Calculated properties

[r2SCAN+D3(BJ)] C4H8N3O4As (P1), at 1 GPa (remark: doubtful): unit-cell parameter b = 6.189 Å
[DFT (PBEsol)] HfMnRhNi intermetallic (P-42m): magnetization M = 1.01 Bohr magnetons per atom